{"compound": "CsMnGa2(PO4)3·2H2O", "space_group": "C2/c", "method": "r2SCAN+U", "electron effective mass m_e* at 7° from a [m_e]": 0.52, "electron effective mass perpendicular to that direction [m_e]": 0.45}
{"compound": "SrPb3Se4", "space_group": "I4/mmm", "method": "r2SCAN+rVV10", "electron effective mass in the ab plane [m_e]": 0.13, "electron mass parallel to the c-axis [m_e]": 0.57}